* YInN2 (space group Cm): PET-OMat-S (machine-learned potential) cell volume per atom 13.9 A^3/atom
* ordered In0.5GaAl0.5O3 (space group R3), R3 order with 54% unlike pairs: HSE06@PBE calculated energy band gap 3.99 eV
* InN (space group P63/mmc): PBEsol heat of formation 0.33 eV per atom; vs observed: InN (P63mc): formation enthalpy -4.2 kcal/mol, or -0.0911 eV/atom (298 K)
* GaBN2 (space group P3m1): PBE0 calculated minimum direct energy gap 5.495 eV